Computed values

An O atom (bonded to 1 In and 3 Zn at 1.91 to 2.22 Å) (the lower in coupling of 2 such) in In-Zn-O in the amorphous phase (In:Zn at. ratio 1:5) (defect-free, quenched sample 4) was studied in HSE06 on r2SCAN geometries (remark: such values missed their lab check; a learned potential made the glass), where its C_Q (e²qQ/h) of ¹⁷O equals 2.51 MHz. Within DD-r2SCAN, Se incorporated on the O sublattice in monoclinic ZrO$_{2}$ (P2$_{1}$/c) (on the O site with 3 Zr neighbours at a mean 2.09 Å, net spin 0 μB at charge +2 and 1 μB at charge +1, in a metastable form at charge +2) (remark: it has rearranged away from the named sites; one charge is never the lowest (negative U)) is found to have a (2+/+) charge transition level above the VBM of 2.97 eV and a (2+/+) charge transition level below the CBM of 3.04 eV. Within B3LYP-D4/C-PCM, the second transition state in the aqueous cleavage of the Si-N bond of Si(OSiH3)3-NHSiH3 (a cluster model of silicon oxynitride) by water (helped by NH3) (3 further explicit waters, etchant at 1 mol/L, associative path; at this point: H transfer) is found to have a r(Si–N_leaving) of 1.724 angstrom and an absolute value of the imaginary frequency of 431 cm-1. An ordered monolayer of the sulfonic acid C4H10O3S (R-SO3H → RSO3* + ½ H2, R = butyl) on adsorbate-free Pt(111) surface (5 molecules per nm², 1 per cell) was studied in rev-vdW-DF2 (remark: this kind of calculation missed its lab check; includes a rearrangement of the surface), where its SAM thickness (uncoated surface's top atom to molecules' top atom, H atoms excluded) equals 7.4 angstrom. Within HSE, N on O's site near the interface of amorphous Al2O3 on amorphous InGaZnO4 (2.7 Å into the amorphous InGaZnO4 from interface 2, at a site bonded to 1 Ga + 2 In + 1 Zn) (remark: one site in one model; a metastable level; a nearby site is lower; a lower state of another sort isn't counted; includes a wider rearrangement of the stack; an unsure charge correction; this method missed its lab check) is found to have a (+3/+2) charge transition level above the VBM of amorphous InGaZnO$_{4}$ of 1.49 eV, an E$_{CBM}$(a-InGaZnO$_{4}$) − ε(+3/+2) of 1.13 eV, a (+3/+2) charge transition level above the VBM of amorphous Al$_{2}$O$_{3}$ of 1.39 eV and an E$_{CBM}$(a-Al$_{2}$O$_{3}$) − ε(+3/+2) of 4.05 eV. Within ωB97M-V/SMD//B3LYP-D4, the aqueous cleavage of the Si-F bond of Si(SiH3)3-F (a cluster model of silicon after a halogen's etch) by acid hydrolysis with H3O⁺ (6 further explicit waters, etchant at 1 mol/L, direct path with no adduct) (remark: this method missed its lab check; the change with temperature is unreliable; probably too high, as the hydronium must stay beside the bond) is found to have a Gibbs free energy barrier at 80 °C (largest rise from the reactants or any preceding minimum) of 67.5 kJ mol⁻¹, a log10 k (Eyring, per bond, k in s⁻¹, 80 °C, 1 M etchant) of 2.9, a Gibbs free energy barrier at 160 °C (largest rise from the reactants or any preceding minimum) of 81.2 kJ mol⁻¹ and a log10 k (Eyring, per bond, k in s⁻¹, 160 °C, 1 M etchant) of 3.2. Within r²SCAN, a Ga atom (bonded to 4 O; 3.53 Å from the defect) (the higher in shift of 2 such) at an O vacancy with one H 2.4 Å away (charge -1; as H on metal; the missing O was bonded to 1 Ga and 2 Zn; the metals nearest to the vacant site are Ga at 1.4 Å, Zn at 1.6 Å, Zn at 1.7 Å, Ga at 3.3 Å and Ga at 3.4 Å) in Ga-Zn-O in the amorphous phase (Ga:Zn at. ratio 1:1) (remark: not checked against measurements; a learned potential made the glass; metals trap two of the electrons; without the cell's charged background, about 0.2 eV higher per unit of positive charge; with the core hole its sign may differ) is found to have an initial-state Ga 1s core-level binding energy shift relative to the Ga average in the defect-free film of 0.16 eV and an initial-state ΔBE(Ga 1s) vs. the same atom without the defect of -0.05 eV. the reaction Al(C2H5)2(dmap)* → Al(C2H5)2* + dmap* on Al-terminated Ni2Al3(10-11) (dmap: 1-dimethylamino-2-propoxide) was studied in optB88-vdW//rev-vdW-DF2 (remark: this method puts whole depositions too far uphill), where its ΔE$_{r}$ (each adsorbed species calculated separately) equals -0.08 eV. an extra Ca atom in amorphous SiOCN with 11% H (charge +2, Fermi level at mid-gap, mean over cells' lowest sites) was studied in DD-PBE0 on r2SCAN geometries (remark: not checked against measurements; the glass is a bond-switching model), where its incorporation energy relative to an isolated Ca atom equals -3.51 eV. C incorporated on the Al sublattice in w-AlN (net spin 1 μB at charge -2 and 0 μB at charge -3, in a metastable form at charge -3) was studied in HSE (remark: it has rearranged away from the named sites; one charge is never the lowest (negative U)), where its (2-/3-) charge transition level above the VBM equals 5.20 eV and its (2-/3-) charge transition level below the CBM equals 0.40 eV. Within r²SCAN, a Zn atom (neighbours O at 1.95, 1.97 and 2.02 Å; nearest metal Zn at 2.59 Å; 1.95 Å from the defect) with the most spin in its sphere at an O vacancy holding one H (charge 0; as H on metal; the missing O was bonded to 1 Ga and 3 Zn; nearest metals Zn at 1.7 Å, Zn at 2.0 Å, Zn at 2.1 Å, Ga at 2.2 Å and Zn at 3.3 Å) in Ga-Zn-O in the amorphous phase (Ga:Zn at. ratio 1:2) (remark: not checked against measurements; a learned potential made the glass; the isotropic part lacks core polarization; this form is never the stable one in HSE06) is found to have a ⁶⁷Zn Fermi contact coupling constant of 307 MHz, a ⁶⁷Zn hyperfine tensor eigenvalue closest to zero of 296 MHz, a ⁶⁷Zn hyperfine coupling A$_{yy}$ (intermediate-magnitude principal value) of 298 MHz and a largest-magnitude principal value of the ⁶⁷Zn hyperfine tensor of 326 MHz. Interstitial Br in WN (Pm$\bar{3}$m) (Br takes a site of N and pushes that atom out, under 1 bar of Br2, if no compound forms) was studied in r²SCAN (remark: not checked against measurements; the lowest interstitial has a host atom off its site, which may take a high barrier to reach; in the undisturbed crystal it would dissolve less, bind to vacancies much more strongly and perhaps move faster; the small cell strains the interstitial, raising its energy), where its log₁₀ solubility of Br (Br/host atomic ratio) at 100 °C equals -76.0, its log₁₀ solubility of Br (Br/host atomic ratio) at 400 °C equals -43.9 and its log₁₀ solubility of Br (Br/host atomic ratio) at 800 °C equals -29.0. Vacancy-assisted Ta migration in NbAl$_{3}$ (I4/mmm) (on Al's site, paired with a vacancy of Al, rich limits set by the pure elements or spontaneous vacancies, ignoring other compounds) was studied in optB86b-vdW on r2SCAN geometries (remark: the same calculation in r2SCAN missed its lab check; an upper bound; diffusion in real samples may be far faster), where its Q with thermal equilibrium vacancies (Nb-rich limit) equals 2.42 eV and its Q with thermal equilibrium vacancies (Al-rich limit) equals 2.98 eV. Within ωB97X-V, the reactant complex of the gas-phase silylation ReCl5 + SiH2Cl2 → Re(SiHCl2)Cl4 + HCl (triplet) is found to have a net Hirshfeld charge on the first reactant moiety of 0.05 e and a summed atomic spin populations Σρ_spin of the reactant 1 fragment of 2.00. Within r²SCAN, LiTaO$_{3}$ (R3c) (LiNbO3-type structure, in biaxial tension in (0001), equal strains in the plane, free along its normal) (remark: the structure may change to another form before the highest stress; past the first instability in r2SCAN) is found to have an E$_{strain}$ at 10.5% biaxial strain of 125.5 meV atom⁻¹, an E$_{strain}$ at 11% biaxial strain of 134.0 meV atom⁻¹, an E$_{strain}$ at 11.5% biaxial strain of 143.4 meV atom⁻¹, an E$_{strain}$ at 12% biaxial strain of 152.7 meV atom⁻¹, an E$_{strain}$ at 12.2% biaxial strain of 157.5 meV atom⁻¹ and an E$_{strain}$ at 12.5% biaxial strain of 162.5 meV atom⁻¹. a short-circuited ZrN(111)/ZrO$_{2}$(001)/ZrN(111) capacitor with a polar Pca2_1 film and N-terminated electrodes (8 cation planes thick, rock-salt ZrN strained to fit the film, single domain, polarization counted from cubic fluorite) was studied in RPBE on r2SCAN+rVV10 geometries (remark: the same calculation in r2SCAN+rVV10 missed its lab check; the electrode is strained by up to 6.2%; an electrode reconstructed; an interface reacted; includes any change in the interface's bonding), where its ferroelectric modulation of the electron barrier height (polarisation away from minus towards the electrode) equals 0.58 eV. P incorporated on the Zn sublattice in sphalerite ZnSe (charge +1, no free-carrier scattering, 1e20 defects/cm³) was studied in HSE06 (partly with r2SCAN force constants) + T-matrix and Boltzmann transport (remark: the same calculation in r2SCAN missed its lab check on dopants that give free carriers; from a small supercell, whose images affect the defect strongly; rough, as an atom is too loosely held to be harmonic), where its mean inverse phonon lifetime at 0.5 THz from the defect mass difference alone equals 0.0051 ns⁻¹, its mean inverse phonon lifetime at 1 THz from the defect mass difference alone equals 0.10 ns⁻¹, its mean inverse phonon lifetime at 1.5 THz from the defect mass difference alone equals 0.81 ns⁻¹, its mean inverse phonon lifetime at 2 THz from the defect mass difference alone equals 5.4 ns⁻¹ and its mean inverse phonon lifetime at 3 THz from the defect mass difference alone equals 34 ns⁻¹. Within CCSD(T)//ωB97X-D3(BJ), the gas-phase ion-pair formation e⁻ + HfCl3(OEt) → HfCl3⁻ + OEt⁺ (rearranged) + e⁻ (remark: not checked against measurements) is found to have a thermodynamic energy threshold E$_{thr}$ at 0 K of 10.33 eV. a shorted thin-film capacitor of wurtzite-structured Al$_{0.67}$Sc$_{0.33}$N(0001) with Ti-terminated TiN(111) as top and bottom electrodes (8 cation planes thick, ordered alloy with zigzag chains of the rarer cation, rock-salt TiN strained to fit the film, abrupt single-domain model, with 1/3 N removed and 1/3 O added for each outermost cation at its top interface, polarized away from the top interface, planes counted from the interface that the polarization points away from) was studied in r2SCAN+rVV10 (remark: not checked against measurements; the electrode is strained by up to 5.6%), where its out-of-plane polar cation–anion displacement in cation layer 8 equals 0.57 angstrom. A C atom (in a molecule with no bond to the surface; bonded to 3 H and N; one of 4 alike) of intact adsorbed W(NtBu)2(NMe2)2 on SiO$_{2}$(101) (α-cristobalite, OSiMe3: 2.4 nm⁻², OH: 2.4 nm⁻²) (coverage 0.61 per nm²) was studied in HSE06 ΔSCF on r2SCAN+rVV10 geometries (remark: its lab check passed, but had no case like this; one of several forms of this termination), where its C 1s core-level binding energy (CLBE, from the surface's pre-adsorption vacuum level, aligned to one measured peak) equals 289.98 eV. the third transition structure on the aqueous F⁻ pathway for Si-N bond breaking in SiF$_{3}$-NHCH$_{3}$ as a cluster model of SiCN (3 further explicit waters, etchant at 1 mol/L, associative path; at this point: 3 H transfers) was studied in ωB97M-V/SMD//B3LYP-D4, where its Wiberg bond index of the Si–N bond to the leaving group equals 0.56, its intrinsic atomic orbital (IAO) charge on the Si center equals 1.95 e and its charge of the departing N atom in the intrinsic atomic orbital basis equals -0.76 e. The reaction Hf(C2H5)* + F* + Zn(C2H5)2(g) → Hf(C2H5)2* + ZnF(C2H5)(g) at a top Hf atom (originally bonded to 6 F) on HfF$_{4}$($\bar{1}$11) facet (1.78 nm² cell) was studied in r2SCAN+rVV10 (remark: not checked against measurements), where its ΔE$_{rxn}$ for the ligand-uptake step equals 1.14 eV. Within HSE06 on r2SCAN geometries, cubic BN (F-43m) containing 1.3×10²¹ cm⁻³ substitutional Ge on N sites (1.56% site fraction) (periodic array of neutral dopants, at the undoped r2SCAN lattice, site symmetry 3m, no spin-orbit coupling) (remark: not checked against measurements; another form is close in energy, and other methods may prefer it) is found to have a supercell magnetic moment per dopant atom of 1 μ_B, a spin magnetic moment at the Ge site of 0.30 μ_B and a spin magnetic moment on the atoms coordinating Ge of 0.28 μ_B. Dissolved Y in NiSi2 (Fm-3m) (rich limits set by the pure elements or spontaneous vacancies, ignoring other compounds) was studied in PBEsol on r2SCAN geometries (remark: the same calculation in r2SCAN missed its lab check; this route is in doubt), where its Q (V_Ni mechanism, equilibrium, Ni-rich, from the most stable site) equals 7.30 eV and its activation energy for Ni-vacancy-mediated diffusion at equilibrium under Si-rich conditions, referenced to the most stable site equals 3.91 eV. Within HSE, an N dangling bond (backed by two Si) near the interface of Si3N4 on GaN(1-100) (3.4 Å into the amorphous Si3N4 from interface 2) (remark: one site in one model; shallow levels aren't counted) is found to have a charge state with minimum formation energy at the GaN VBM of 1 e and a most stable defect charge when the Fermi energy is at the bottom of the GaN conduction band of -1 e. Within r2SCAN+rVV10, the etch step (*Si)(*SiH)2Si• + HCl(g) → (*Si)(*SiH)2SiCl + H(g) (the dangling bond taking Cl from HCl) on Si(110) surface with each topmost Si atom bonded to one H atom (1.25 nm² cell) is found to have a length of the new silicon–chlorine bond in the reaction product of 2.09 angstrom. The Al-O pair (Al on Ru's site and interstitial O) in Ru (P63/mmc) (96-site supercell, 1.72 Å apart, sharing no host neighbours, O beside 3 Ru) was studied in RPBE on rescaled r2SCAN geometries (remark: not checked against measurements), where its pair binding energy (positive when binding is favorable) equals 1.135 eV. The band of the antisymmetric Si-C stretch of CH3 bonded to Si (mixed with the rock of CH3 bonded to Si; the lower in wavenumber of 2 such; one mode per cell) at the reacting site after the step N-H* + SiMe3(NMe2) → N-SiMe2(NMe2)* + CH4 on (0001) surface of β-Si$_{3}$N$_{4}$ bearing 6.0 NH$_{2}$ and 6.0 NH per square nanometer (1.5 nm² cell) was studied in GGA-PBEsol (remark: such values missed their lab check in r2SCAN+rVV10; the product may have lower forms), where its band position (harmonic approximation) equals 655 cm-1. Within DD-r2SCAN, Si incorporated on the Al sublattice complexed with O incorporated on the As sublattice in zinc blende AlAs (in its lowest form at each charge) (remark: not checked against measurements) is found to have a defect relaxation volume for q = 0 of -26.4 Å3, a rate of change of formation energy with (001) in-plane biaxial tensile strain at charge 0 of 135 meV/%, a lowest slope of formation energy vs. tensile strain among defect orientations, uniaxial stress along [110], charge 0 of 1 meV/% and a maximum ∂E$_{form}$/∂ε over orientations, uniaxial tension along [110] with lateral relaxation, charge state 0 of 132 meV/%. the aqueous equilibrium [Ru(OH)4(H2O)2] + C2H5NO2 ⇌ [Ru(C2H4NO2)(OH)3(H2O)] + 2 H2O (ligand, in any protonation state: glycinate) was studied in LC-ωPBE-D3(BJ)/SMD//B3LYP-D4 with no outer waters (remark: not checked against measurements, and ωB97M-V/SMD's mean absolute error on binding constants is 9.3 log units), where its logarithm of the equilibrium constant (log_10 K) at 25 °C equals 12.8. Within rev-vdW-DF2, an ordered monolayer of the carboxylic acid C12H22O2 (R-COOH → RCOO* + ½ H2, R = undec-10-enyl) on adsorbate-free Au(111) surface (4.58 molecules per nm², 1 per cell) (remark: without the herringbone reconstruction) is found to have a number of gauche defects in the tails of 0 per cell, a mean number of adsorbate–substrate bonds of 2 per molecule and a mean O_ads–Au_surf bond length of 2.24 angstrom. A missing N atom complexed with C incorporated on the N sublattice in h-BN (P6$_{3}$/mmc) (at the measured lattice, charge +1, spin 1/2, about Cs symmetry, nucleus: B with 2 N at 1.43 to 1.44 Å and 1 C at 1.54 Å, 1.54 Å from the atom with the most spin) was studied in r2SCAN on HSE06 geometries, where its C$_{Q}$(¹¹B) equals 4.05 MHz and its spin density integrated over the atom's Voronoi cell equals 0.019 electrons.